Formula	Theory	Dipole moment [D]
gaseous MoO(SiHCl2)F3	ωB97X-D3(BJ)	1.06